DFT results

| compound | symmetry | case | theory | remark | result |
|---|---|---|---|---|---|
| Ga3Co6Fe | P21/m | (010) face, film thickness 8.0 Å | SevenNet-l3i5 (machine-learned potential) | - | surface energy per unit area 1.58 J m⁻² |
| NbLi2O3 | C2/m | (010) face, film thickness 4.4 Å | GGA-PBEsol | - | E_vac − E_CBM 2.52 eV |
| ZnCd2S2Te | P3m1 | (11-20) face, film thickness 4.1 Å | r²SCAN | - | surface energy per unit area 0.20 J m⁻² |
| Cu5CoTi6 | C2/m | (001) face, film thickness 18.9 Å | r²SCAN | - | DOS within ~0.2 eV of EF 0.807 states/eV per atom; degree of spin polarisation around EF 22.10 %; largest local magnetic moment (spin contribution) 1.557 Bohr magnetons |
| V2Pd3S8 | P-3m1 | 2D sheet, thickness of 3 layers | r²SCAN+D3(BJ) | - | ionization energy 6.81 eV |
| Cu2Au6Ag2Mn | C2/m | - | HSE | doubtful: it includes the strain energy of another functional's geometry | ΔH_mix relative to MnAu8Cu2 (C2/m) and MnAg8Cu2 (C2/m) -16.04 meV atom⁻¹ |
| Ca2RhPdSn4 | Amm2 | neutral Ca-on-Rh antisite, 32-atom cell, from the pure elements | r²SCAN | - | formation energy E_f 2.17 eV |
| RhKF6 | R-3m | (11-20) face, film thickness 7.5 Å | r²SCAN | - | surface energy per unit area 0.11 J m⁻² |